Simulation summary

compound	symmetry	system	functional	result
MnGe4S5	I4	on the lattice of MnGe4Se5	PBEsol+U+SOC	magnetic moment 0.50 μB/atom
MgZn4S4Se	Imm2	-	PBE0	theoretical band gap Eg 3.89 eV